Computed values

formula	space group	case	method	VBM depth below vacuum [eV]
tetragonal B2Ca2GeO7	P-421m, tetragonal	(100) slab, O termination above Ca, from the bulk band edges	r²SCAN	6.53
tetragonal CsSH (cesium hydrogen sulfide)	I4/m, tetragonal	(101) slab, Cs termination above CsS2H, from the bulk band edges	r²SCAN+rVV10	4.83
monoclinic CaH2Mn2NaO12P3	C2/c, monoclinic	(110) slab, O termination above O and MnH2O, from the bulk band edges	HSE06	7.07
cryolite-type sodium hexahydroaluminate	-	(10-1) slab, H termination above H, H and Na3Al, from the bulk band edges	r²SCAN	5.38
monoclinic Cu2S3Sr2	C2/m, monoclinic	(001) slab, S termination above Cu, from the bulk band edges	r²SCAN	4.11
monoclinic AsS2Sb2	C2/m, monoclinic	(20-1) slab, Sb termination above SbAsS, from the bulk band edges	r²SCAN+rVV10	4.38
orthorhombic CuGd2RbSe4	Cmcm, orthorhombic	(001) slab, Se termination above Gd, from the bulk band edges	r²SCAN+rVV10	5.09
rhombohedral As2Eu3S8	R-3c, rhombohedral	(01-12) slab, 2 S termination above Eu, from the bulk band edges	HSE06	5.07